DFT results

According to r²SCAN+rVV10, C10H5ClF2N2OS (space group P-1) has an average electron effective mass of 6.30 mₑ.
At the r²SCAN+rVV10 level, Tl₃Pm₂AcTe₆ (thallium promethium actinium telluride) (space group C2/m) shows an energy separation ΔE to the next valence band of 0.87 eV.
According to r2SCAN, AmSbO₄ (space group P2₁/c) has a formation enthalpy of -2.35 eV atom⁻¹.
According to r2SCAN, Ba₂SrO₃ (barium strontium oxide) (space group Fddd) has a formation enthalpy of -2.81 eV atom⁻¹.
At the r2SCAN level, intermetallic Pd₁₂Sn₃Bi (space group P4/mmm) shows a formation enthalpy of -0.43 eV atom⁻¹.
According to r2SCAN, Ca6Zn16N (space group Im-3m) has an average QTAIM charge of Ca of 1.34 e, an average QTAIM charge of Zn of -0.38 e and an average QTAIM charge of N of -2.03 e.
According to r2SCAN, La₂₁Fe₈C₁₂Sb₇ (space group Fm3̄m) has a principal EFG component V_zz at the Fe site of 4.30 ×10²¹ V/m², an EFG asymmetry (Fe) of 0.26, a principal EFG component V_zz at the C site of 1.25 ×10²¹ V/m² and an EFG asymmetry (C) of 0.63.
According to r2SCAN, Nb₃Sb₂Te₅ (space group I4̄3m) has an average electron effective mass of 0.60 mₑ.
At the r²SCAN+rVV10 level, NbS₄I (space group C2/c) shows a reflectance at 450 nm of 24 %, a reflectance at 550 nm of 21 %, a reflectance at 633 nm of 27 % and a reflectance at 650 nm of 28 %.
At the r²SCAN+U level, Na₂NiHfO₄ (sodium nickel hafnium oxide) (space group P2/m) shows a volume per atom of 11.3 Å3/atom.
At the r2SCAN level, Sn3GeO8 (space group Immm) shows a B_0 of 213 GPa.
At the r²SCAN+U level, CoRh₂TiO₆ (cobalt rhodium titanium oxide) (space group R3) shows a Pugh's ratio B/G of 2.93, a longitudinal elastic wave velocity (v_l) of 7.07 km s⁻¹, a shear sound velocity of 3.42 km s⁻¹, a Debye sound velocity v_D of 3.85 km s⁻¹, a Debye temperature of 524 K and a minimum lattice contribution to the thermal conductivity of 1.6 W/(m K).
At the r2SCAN level, Ru2Rh9Pt (space group P4/mmm) shows a N(E_F) including spin-orbit coupling of 1.11 per eV per atom and a cohesive energy with SOC of 5.39 eV atom⁻¹.
According to r2SCAN, MnNi2Au (space group P4/mmm) has an unscreened Drude plasma energy of 5.90 eV, a −ε_1/ε_2 at 633 nm of 0.06, a solar absorptance of an opaque sample of 37 %, a luminous transmittance of a 10 nm thick film of 17 %, a spectral width of the hyperbolic regime of 0.00 eV and an average imaginary part of the interband relative permittivity (800–2500 nm) of 23.
According to r²SCAN+rVV10, C₂₄H₁₈N₆O₂ (space group P1̄) has a formation enthalpy of -0.04 eV atom⁻¹.
According to r²SCAN+rVV10 shifted to the HSE06 gap, C₁₂H₁₆N₂O₄ (space group P2₁/c) has a refractive index at 589 nm in a direction 46° from the a axis of 1.55, a real part of the refractive index for E ∥ b at 589 nm of 1.83 and an index of refraction at 589 nm for light polarized 36° from the c-axis of 1.90.